Computed values

| formula | symmetry | functional | E_f [eV per atom] |
|---|---|---|---|
| GeAs4Se8 | F-43m | r²SCAN+rVV10 | -0.13 |